First-principles data

Calculations on monoclinic Ta2Sr3O8 (space group C2/c) with r²SCAN yield a conduction-band effective mass of 3.20 mₑ.
Calculations on orthorhombic Sn3AuSb2 (space group Immm) with r2SCAN+rVV10 yield an unscreened Drude plasma energy of 7.69 eV, a smallest eigenvalue of the unscreened plasma frequency tensor of 7.33 eV, a lowest plasmon frequency of 13.65 eV, a −Re(ε)/Im(ε) at a wavelength of 633 nm of 1.3, a solar-weighted absorptance of an optically thick sample of 17 % and a visible light transmission (VLT) through a 10 nm film of 13 %.
With r²SCAN, we obtain for orthorhombic Ba3Ge5 (space group Cmcm) a density of states at the Fermi energy of 0.44 per eV per atom.
Calculations on hexagonal TaYB4 (space group P6/mmm) with r²SCAN yield an unscreened Drude plasma energy of 4.63 eV, a smallest eigenvalue of the unscreened plasma frequency tensor of 3.68 eV, a lowest plasmon frequency of 20.58 eV, a solar-weighted absorptance of an optically thick sample of 45 %, a visible light transmission (VLT) through a 10 nm film of 23 % and a hyperbolic window width of 0.00 eV.
Calculations on hexagonal SnCuHf (space group P63mc) with r²SCAN (remark: metallic, and in good metals electrons carry most of the heat) yield a Wiedemann–Franz electronic thermal conductivity at 300 K of 23 W/(m K), a Pugh's ratio B/G of 1.74, a longitudinal sound velocity of 4.32 km s⁻¹, a transverse wave speed cT of 2.46 km s⁻¹, an average acoustic velocity of 2.74 km s⁻¹, a Debye temperature of 309 K and a minimum lattice thermal conductivity κ_min of 0.74 W/(m K).
Calculations on tetragonal GaHg2CuSe4 (space group I-42m) with r2SCAN+rVV10 yield an interband part of Im ε(ω) at a photon energy of 3 eV of 5.4 and an interband part of Im ε(ω) at a photon energy of 5 eV of 7.5.
Calculations on orthorhombic LuSeBr (space group Pmmn) with r2SCAN+rVV10 shifted to the HSE06 gap yield an absorption threshold for vertical transitions at α = 1 μm⁻¹ of 4.00 eV, a theoretical absorption onset energy minus bandgap of 0.88 eV, an absorption threshold for vertical transitions at α = 10 μm⁻¹ of 4.09 eV, a linear absorption coefficient (direct transitions, 589 nm) of 0.00 per μm and a photovoltaic efficiency limit of a 0.5 μm film from direct optical transitions of 0.1 %.
With r²SCAN, we obtain for HfMnAs2 (space group P-6m2) a ρ × λ (worst axis) of 58.7 ×10⁻¹⁶ Ω m².
Calculations on tetragonal Au4AgPdMg2 (space group P4/mmm) with r²SCAN yield an optical dielectric constant (real part, 633 nm) of -11 and an imaginary permittivity ε″ at 633 nm of 8.5.
With r2SCAN+U+rVV10, we obtain for Tl2MoI4Cl2 (space group P-1) a splitting between the top valence band and the next same-spin band of 0.00 eV.
With HSE06, we obtain for CeTa3O9 (space group C2/m) a theoretical Eg (direct) of 2.59 eV.
With r2SCAN+U, we obtain for monoclinic vanadium(IV) oxyfluoride (space group P2) a theoretical Eg (direct) of 2.04 eV.
Calculations on monoclinic Ge4SiSe6 (space group Cc) with HSE06 yield a theoretical E_gap of 1.7 eV.
Calculations on Ca3GaAlSi2 (space group Imm2) with r²SCAN yield a 4s-projected electron count per Ga site in the occupied bands of 1.2, an occupied Ga 4s band center relative to the Fermi level of -7.19 eV, a 4p-projected electron count per Ga site in the occupied bands of 2.8, an occupied Ga 4p band center relative to the Fermi level of -2.92 eV, a 3p-projected electron count per Al site in the occupied bands of 2.6 and an occupied Al 3p band center relative to the Fermi level of -3.06 eV.
With r²SCAN, we obtain for orthorhombic Sn4ZnBa (space group Cmcm) an average Bader volume of Ba of 29.2 Å^3, an average Bader volume of Zn of 20.9 Å^3 and an average Bader volume of Sn of 32.1 Å^3.
Calculations on tetragonal ZnAuAgPt (space group P4mm) with r²SCAN yield an average Bader volume of Pt of 18.3 Å^3, an average Bader volume of Ag of 15.5 Å^3, an average Bader volume of Au of 19.1 Å^3 and an average Bader volume of Zn of 10.4 Å^3.